crystal & case & functional & remark & electron affinity [eV] \\
\hline
Al$_3$In$_3$Se$_4$Te$_2$ & 2D slab & PBE0@PBE & doubtful & 3.19 \\